Calculated properties

Task: estimate the HSE06 (partly with r²SCAN force constants) + T-matrix and Boltzmann transport result for As at the Ga position in GaInZnO₄ (space group R3m, No. 160) (ordered model, charge q = 0, n_def = 1×10²⁰ cm⁻³) (remark: the same calculation in r2SCAN missed its lab check; the real, disordered material conducts heat much less well).
Answer: avg. phonon-defect scattering rate (ΔM only, f = 1.5 THz) 0.0029 ns⁻¹